Within r²SCAN, the (104) surface of LaPd2Ge2 (space group I4/mmm) is found to have a surface energy of 1.09 J/m2. HfMo (space group Pm-3m) was studied in r2SCAN+rVV10, where its volume equals 17.9 Å³/atom. The (10-11) surface of CoCa4O6 (space group R-3c) was studied in r2SCAN+rVV10, where its surface energy equals 1.53 J/m2. Within r²SCAN, the (31-2) surface of BiGd3O3 (space group C2/m) is found to have a surface energy of 0.73 J/m2. Within HSE, ZnRb2GeSe4 (space group I-42m) is found to have a calculated band gap of 2.72 eV. Within r²SCAN, PtGeSe (space group Pca2_1) is found to have a density of 10.33 g/cm³, an energy above competing phases of -187 meV/atom and a cohesive energy of 4.65 eV/atom. As measured, PtGeSe (Pca21) has a density of 10.57 g/cm³ (X-ray density). HoP5 (space group P2_1/m) was studied in r²SCAN, where its density equals 4.39 g/cm³. Within r²SCAN, Al3Ni2Er (space group P6/mmm) (remark: 4f moments left out) is found to have a magnetic moment of 0.00 μB/atom. Within r²SCAN, HfMoGe (space group Pnma) is found to have a volume of 17.1 Å³/atom. Ba2Mn(AsO4)2 (space group P21/c) was studied in r2SCAN+U, where its bulk modulus equals 61 GPa. Within r2SCAN+U, Ca2MoO4 (space group Pbca) is found to have an energy of a vacancy of O in a face of 4.83 eV. Within r2SCAN+U, the (010) surface of Sc2V2O7 (space group C2/m) (on: anion) is found to have an adsorption energy of H on an anion of -0.43 eV. Within GGA-PBEsol, Ta2AlO6 (space group P4_2/mnm) is found to have a density of 8.38 g/cm³ and an energy above competing phases of 32 meV/atom. Mn8CoCa8Si7O32 (space group Cm) was studied in HSE (remark: the magnetic order is undecided), where its magnetic moment equals 0.27 μB/atom. Within r²SCAN, a neutral O-site vacancy in TiAlCa2O5 (space group Ima2) (O-rich) is found to have a formation energy of 6.25 eV. Within r2SCAN+rVV10, Ba4HfO6 (space group R-3c) is found to have a density of 6.90 g/cm³, an energy above competing phases of 57 meV/atom and a cohesive energy of 6.17 eV/atom. Within the study of adsorption in BEEF-vdW (on RPBE's structures), the (110) surface of Heusler TiCo2Si is found to have a spread of the adsorption energy of H over BEEF-vdW's ensemble of 0.06 eV, a spread of the adsorption energy of S over BEEF-vdW's ensemble of 0.17 eV and a spread of the adsorption energy of H less that of S over BEEF-vdW's ensemble of 0.16 eV. The (100) surface of rock-salt PrP was studied in r2SCAN+rVV10, where its surface energy equals 0.88 J/m2. Within r2SCAN+rVV10, the (104) surface of Pt4SeS3 (space group P-4m2) (remark: may be polar) is found to have a surface energy of 1.25 J/m2. Au4Cr (space group I4/m) was studied in r²SCAN, where its magnetic moment equals 0.00 μB/atom. AlAs was studied in r²SCAN, where its binding energy of a hydrogen-like donor equals 47.6 meV, its orbital radius of a hydrogen-like donor equals 14.6 Å and its static permittivity that screens a point charge equals 10.2. Within GGA-PBEsol, Sn2TiO4 (space group P4_2/mbc) is found to have a formation energy of -2.09 eV/atom. Within r²SCAN, Zn2PN3 (space group Cmc21) is found to have a density of 5.40 g/cm³, an energy above competing phases of -202 meV/atom and a cohesive energy of 4.00 eV/atom. Within G0W0 from r2SCAN, HoSeBr (space group Pmmn) (remark: 4f levels left out) is found to have a calculated excess of the least direct gap over the band gap by G0W0, before the exciton of 0.00 eV. InBi2Te4 (space group R-3m) was studied in r2SCAN+rVV10, where its magnetic moment equals 0.00 μB/atom. Within r²SCAN, AlZn (space group R-3m) is found to have a shear modulus of 29 GPa and a Young's modulus of 78 GPa. orthorhombic kappa-Ga2O3 was studied in the study of doping limits (r2SCAN, against HSE06's band edges), where its n-type doping limit below the conduction-band bottom equals -0.49 eV and its p-type doping limit above the valence-band top equals 1.64 eV. Within r²SCAN, a dilute As solute in Ir3B2 (space group Fdd2) is found to have a heat of solution of As on B's site of 1.23 eV, a heat of solution of As on B's site at saturation of 2.06 eV and a change of volume by one atom of As on B's site of 10.8 Å³. Ge5Te7 (space group C2/m) was studied in r2SCAN+rVV10, where its volume equals 28.6 Å³/atom. Within r²SCAN, the (10-12) surface of GaCu2Lu (space group P6_3/mmc) is found to have a surface energy of 1.52 J/m2. Within r²SCAN, Ga2Ti3C2 (space group P-3m1) is found to have a shear modulus of 67 GPa and a Young's modulus of 175 GPa. Within r²SCAN, the (100) surface of ZrGe11N16 (space group Pm) (remark: may be polar) is found to have a surface energy of 1.72 J/m2.